triclinic C6Al2Cl10N2S4 (#2), pressurized to 2 GPa | PBEsol+D3(BJ) (remark: doubtful) | effective mass of electrons 1.79 m_e
cubic Pb2SnTiO6 (#225), +2.25% equibiaxial strain in (001) | LDA | effective mass of electrons 0.27 m_e
monoclinic Mo3Si5Ge (#5) | HSE06 | effective mass of electrons 0.42 m_e
monoclinic ordered In0.5Al1.5S0.5Te2.5 (#8), pressurized to 4.5 GPa | r²SCAN+rVV10 (remark: doubtful: the result may have an error that comes from the set-up or the analysis) | effective mass of electrons 0.25 m_e
rhombohedral double perovskite Ba2BiTaO6, uniaxial strain ∥ [11-20]: -0.8% | r²SCAN (remark: doubtful: the cells may differ in a second way, such as a distortion that only some of them made, so their differences needn't come from the stated change) | effective mass of electrons 0.49 m_e
tetragonal Ba2Cu2ZnO2S2 (#139) | HLE17 | effective mass of electrons 0.27 m_e
monoclinic K3GaP2 (#15) | PBEsol | effective mass of electrons 0.32 m_e
rhombohedral S (R-3), +0.75% biaxial strain in the (0001) plane | rev-vdW-DF2 | effective mass of electrons 0.77 m_e
trigonal ordered In0.5Al0.5S0.25Te0.75 (#156), +2% equibiaxial strain in (0001) | PBEsol+D3(BJ) | effective mass of electrons 0.16 m_e
monoclinic BeAs2 (#14), pressurized to 5 GPa | HSE06 | effective mass of electrons 0.45 m_e
LiCa2AlSe4 (I-4) | PBEsol | effective mass of electrons 0.31 m_e
tetragonal Rb2LiAuH6 (#139) | TASK | effective mass of electrons 1.34 m_e